Simulation summary

Q: What does HISS give for Hf_In near the a-HfO₂/a-In₃GaZn₂O₈ interface (6-coordinated site (all O) in amorphous In₃GaZn₂O₈, 0.8 Å away from interface 2) (remark: one site in one model; shallow levels aren't counted)?
A: The charge state stable throughout the band gap of amorphous In₃GaZn₂O₈ is 1 e.

Q: What does HSE06 give for C on O's site near the interface of amorphous Al2O3 on amorphous In3GaZn2O8 (0.3 Å into the amorphous Al2O3 from interface 1) (remark: one site in one model; shallow levels aren't counted; includes a wider rearrangement of the stack)?
A: The charge state stable throughout the band gap of amorphous In₃GaZn₂O₈ is 6 e.